Calculations on LiBaCeBr6 (space group P-31c) with r2SCAN+U yield an energy of formation of -2.19 eV per atom.